Computed values

Task: estimate the r²SCAN+rVV10 result for the reaction Cl* + Hf(MeCp)2Me(OMe) → OMe* + Hf(MeCp)2MeCl (Hf(MeCp)2Me(OMe) = methoxo(methyl)bis(methylcyclopentadienyl)hafnium) on surface-chlorinated (1̄11)-oriented monoclinic HfO₂ carrying 2.3 terminally bound and 6.9 bridge-bonded Cl per nm² (1.31 nm² supercell) (remark: not checked against measurements; includes the strain of a crowded layer).
Answer: reaction energy (from the separated reactants to the adsorbed products) -0.98 eV, reaction energy (from the separated reactants to the separated products) -0.36 eV and desorption energy of the gaseous product 0.62 eV

Task: estimate the r²SCAN+rVV10 result for the reaction [C2H3O2]* + Mo(CO)6 → [C2H3O2]Mo(CO)5* + CO at a full inhibitor layer of acetic acid (bound by AcOH → C2H3O2* + ½ H2; 5.6 per nm²), less one molecule per cell, on TiN (100), bare (1.78 nm² supercell) (remark: not checked against measurements; other bonds change too).
Answer: reaction energy (from the separated reactants to the adsorbed products) 0.20 eV

Task: estimate the rev-vdW-DF2//r²SCAN+rVV10 result for the reaction MoOCl4 → MoOCl3* + Cl* (opening one of the surface's Si-O bonds) on Cl-terminated α-cristobalite SiO₂(101) (4.9 Cl/nm²) (1.63 nm² supercell) (remark: not checked against measurements).
Answer: reaction energy (from the separated reactants to the adsorbed products) 1.57 eV